First-principles data

formula  space group  case  functional  remark  substitutional energy [eV]
In4P2AsSb  I-4  substitutional Ge on the As site, 1 in every 5 substituted  GGA-PBEsol  doubtful  1.06
ZrGa2-type Al2Ti  -  substitutional Mo on the Al site (site 1 of 3), 1 in every 24 substituted  r²SCAN  -  0.63
SnMgRbCs  Amm2  substitutional As on the Sn site (site 1 of 2), 1 in every 8 substituted  optB88-vdW  doubtful: it includes the strain energy of another functional's geometry  -0.80
ZrPt6Sn  P4/mmm  W substituting for Zr, 1 in 4  HSE  -  4.50
LaIrAl6  P4/mmm  Ge substituting for Al (9-fold site), 1 in 24  TM  doubtful: it includes the strain energy of another functional's geometry  0.18
NiAs-type TiSe  -  substitutional Sb on the Ti site, 1 in every 18 substituted  vdW-DF-cx  doubtful: it includes the strain energy of another functional's geometry  3.90
NiRu5  R32  substitutional Cu on the Ni site, 1 in every 4 substituted  PET-OMat-S (machine-learned potential)  -  0.49
Cd4SSe3  Pmm2  P substituting for S, 1 in 4  SevenNet-l3i5 (machine-learned potential)  -  1.60
Sn2Ag2Ba  I4/mmm  substitutional Rb on the Ba site, 1 in every 5 substituted  HSE  -  2.04
Bi2RuZr6  P31m  substitutional Nb on the Zr site (14-fold site), 1 in every 18 substituted  GGA-PBEsol  -  0.60
Ca4Zr3TaN8  R-3m  Hf substituting for Zr, 1 in 6  r²SCAN+D3(BJ)  -  -0.16
CuGePSe  R3m  substitutional Sb on the Se site, 1 in every 13 substituted  r²SCAN  -  1.66